Computed values

W in Im-3m, in shear on (112) along [11-1], other stresses relaxed by r²SCAN (remark: past the first instability in r2SCAN) → minimum W–W distance at maximum stress among atoms that are neighbors in the unstrained crystal 2.66 angstrom, maximum W-W distance at maximum stress among pairs that are neighbors at zero strain 3.50 angstrom